Simulation summary

H loss from cyclo[CH2CH2CH2CH2CHCH]* to the surface, giving cyclo[CH2CH2CH2CHCHCH]* + H*, on Cu(111)
functional: harmonic transition-state theory on rev-vdW-DF2
remark: this method missed its lab check on barriers
log₁₀ of the forward rate constant k_f (s⁻¹) at 200 °C: 2.8
log₁₀ of the forward rate constant k_f (s⁻¹) at 300 °C: 4.5
log₁₀ of the forward rate constant k_f (s⁻¹) at 400 °C: 5.7
log10 of the reverse reaction rate per site in s⁻¹ at unit coverages and 300 °C: 8.8
log10 of the fraction of gas-phase collisions with the surface that lead to reaction at 300 °C: -6.5

reaction Rh(cyclo[CCH2CH2CHCHCH2CH2CH])(acac)* → Rh(acac)* + cyclo[CCH2CH2CHCHCH2CH2CH]* on Rh(211), acac: acetylacetonate
functional: harmonic transition-state theory on rev-vdW-DF2
remark: this method missed its lab check on barriers; the barrier may be far too high, as the path may not begin at the reactant's lowest pose; DFT didn't follow the whole path
log₁₀ of the forward rate constant k_f (s⁻¹) at 200 °C: 4.9
log₁₀ of the forward rate constant k_f (s⁻¹) at 300 °C: 6.6
log₁₀ of the forward rate constant k_f (s⁻¹) at 400 °C: 7.8
log10 of the reverse reaction rate per site in s⁻¹ at unit coverages and 300 °C: 3.5